{"formula": "clean amorphous InGaZnO₄", "case": "O atom (bonded to Mo, and to Ga of the surface) of intact adsorbed MoO2Cl2, adsorption density 0.86 nm⁻²", "xc": "PBEsol ΔSCF on r²SCAN+rVV10 geometries", "remark": "its lab check passed, but had no case like this; one small patch, and a learned potential made the glass; partly dissociated, with a bond stretched by over 18%; at best metastable, as a reacted form is lower; less sure, as electrons probably drifted into a level that the hole pulls down", "O 1s XPS binding energy referred to the vacuum level of the surface before adsorption and calibrated to a single measured peak [eV]": 537.17, "XPS chemical shift of O 1s from the substrate component [eV]": 1.08}
{"formula": "SiO₂(101) (α-cristobalite, single SiOH: 4.9 nm⁻²)", "case": "O atom (in C6H15HfO3; bonded to C and Hf; one of 2 alike) of the adsorbed product of the step O-Hf(OiPr)3* + H2O → O-Hf(OH)(OiPr)2* + iPrOH (earlier: Hf(OiPr)4 monomer binds at O-H and loses OiPr as iPrOH), adsorption density 0.61 nm⁻²", "xc": "HSE06 ΔSCF on r²SCAN+rVV10 geometries", "remark": "its lab check passed, but had no case like this; the product may have lower forms", "O 1s XPS binding energy referred to the vacuum level of the surface before adsorption and calibrated to a single measured peak [eV]": 536.80, "XPS chemical shift of O 1s from the substrate component [eV]": -1.16}